DFT results

tetragonal SrAl2ZrO6 in P4/mmm | PBEsol | volume: 10 Å^3/atom
monoclinic CoAuNi2Si4 in Pm | SevenNet-l3i5 (machine-learned potential) | volume: 13 Å^3/atom
rhombohedral Ga2Al3PSb4 in R3m | PET-OMat-S (machine-learned potential) | volume: 28 Å^3/atom
ZrHfO4 in R-3m | MACE-MPA-0 (machine-learned potential) | volume: 11 Å^3/atom